{"compound": "CoPd", "space_group": "Pm", "system": "+4.5% shear strain between [001] and [010]", "method": "PBEsol", "density of states within about 0.2 eV of the Fermi energy [states/eV per atom]": 1.032, "spin polarization near the Fermi level [%]": -70.82, "maximum local spin moment [Bohr magnetons]": 1.916, "energy difference ΔE with respect to the unstrained lattice [meV/atom]": 5.353, "shearing stress [GPa]": 2.986, "lab value": "unstrained CoPd (phase not stated): ordered moment = 1.97 μB (for Co, neutron diffraction)"}
{"compound": "PtTl4", "space_group": "Im-3m", "system": "at 1 gigapascals", "method": "LDA", "density of states within about 0.2 eV of the Fermi energy [states/eV per atom]": 0.540}
{"compound": "As3In2PSb2", "space_group": "Pmm2", "system": "[010]–[001] shear strain: +2.25%", "method": "PBEsol", "remark": "doubtful", "density of states within about 0.2 eV of the Fermi energy [states/eV per atom]": 0.273}
{"compound": "Al2Cu", "space_group": "P-3m1", "system": "(0001) in-plane biaxial strain of +2.4%, no out-of-plane cell relaxation", "method": "PBE", "density of states within about 0.2 eV of the Fermi energy [states/eV per atom]": 0.247, "mean Fermi speed [10⁵ m/s]": 10.05, "mean in-plane stress σ∥ (positive = tensile) [GPa]": 4.534}
{"compound": "Fe", "space_group": "Im-3m", "method": "LDA", "density of states within about 0.2 eV of the Fermi energy [states/eV per atom]": 1.030, "mean Fermi speed [10⁵ m/s]": 4.196, "spin polarization near the Fermi level [%]": 31.37, "maximum local spin moment [Bohr magnetons]": 1.946, "lab value": "ordered moment = 2.2 μB (for Fe, polarized neutron diffraction)"}
{"compound": "CoNiRu", "space_group": "C2/m", "system": "uniaxial strain ε = +3% along [010]", "method": "PBEsol", "density of states within about 0.2 eV of the Fermi energy [states/eV per atom]": 1.404, "spin polarization near the Fermi level [%]": -16.25, "maximum local spin moment [Bohr magnetons]": 1.367, "energy difference ΔE with respect to the unstrained lattice [meV/atom]": 8.403, "uniaxial stress (+ tensile, − compressive) [GPa]": 7.259}
{"compound": "BPt", "space_group": "P6_3/mmc", "method": "LDA", "density of states within about 0.2 eV of the Fermi energy [states/eV per atom]": 0.477, "mean Fermi speed [10⁵ m/s]": 5.526}
{"compound": "Al", "space_group": "Fm-3m", "system": "+1% uniaxial strain along [111]", "method": "r²SCAN", "density of states within about 0.2 eV of the Fermi energy [states/eV per atom]": 0.365, "mean Fermi speed [10⁵ m/s]": 15.53}